Ca4Bi2O (I4/mmm), N on O's site by r²SCAN+rVV10 with HSE06 band edges -> transition level above valence band (0/-1) 0.01 eV, transition level below conduction band (0/-1) 1.42 eV
tetragonal ZnGa₂GeN₄ (#121), Li atom occupying a Zn lattice site (Li(Zn)) by HSE06 (remark: further charges may be stable) -> transition level above valence band (0/-1) 0.37 eV, transition level below conduction band (0/-1) 2.62 eV
monoclinic ZrO2 (P21/c), La on Zr's site next to La on Zr's site by PBE0 (remark: the host may rearrange around La_Zr–La_Zr(0)) -> transition level above valence band (0/-2) 1.57 eV
pyrite-type ZnO₂, N atom occupying an O lattice site (N(O)) by r²SCAN with HSE06 band edges -> transition level above valence band (+1/0) 0.77 eV, transition level below conduction band (+1/0) 3.70 eV, transition level above valence band (0/-1) 2.09 eV, transition level below conduction band (0/-1) 2.38 eV